Ag1 As2 In3 Te2 (P-4m2); DFT (PBEsol); isotropic shear modulus μ (Hill approximation): 18.42 GPa; Young's modulus (Voigt–Reuss–Hill average): 49.19 GPa; c11: 77.78 GPa; c12: 29.43 GPa; c13: 41.62 GPa; c33: 67.03 GPa
Sr2Ca4TeSe4S (C2); r2SCAN meta-GGA; volume: 28.2 Å3/atom
Ca2 La1 O6 Ta1 (R-3), +1.6% equibiaxial strain in (0001); MACE-MPA-0 (machine-learned potential); elastic strain energy: 6.506 meV/atom; mean in-plane stress σ_∥ (positive = tensile): 4.286 GPa
F6 Fe1 Li1 (R-3), +1.8% shear, axes [0001] and [11-20]; G0W0+BSE; E_B of the lowest-lying direct exciton: 3.712 eV; spectral position of the lowest-energy bright exciton: 3.744 eV